Simulation summary

When low-density amorphous InGaZnO4 (mass density 4.75 g/cm³) containing an H_i defect (168-atom sample no. 1, Fermi level at the conduction band minimum, against ½H2) is calculated with r²SCAN (remark: a learned potential made the glass; the activation energy is too high, to judge by measurements), the formation plus migration energy for long-range diffusion, from the lowest-energy site, charge state +1 is 0.23 eV.